Simulation summary

With r²SCAN on HSE06 geometries, we obtain for C on N's site next to a vacancy of B in BN [F-43m] (charge 0, spin 1, about C3v symmetry, nucleus: B with 3 N at 1.55 to 1.59 Å and 1 C at 1.56 Å, 3.04 Å from the atom with the most spin, mean of 3 alike) a ¹¹B quadrupolar coupling constant CQ of -1.17 MHz and a net unpaired spin inside the atomic Voronoi polyhedron of 0.003 electrons.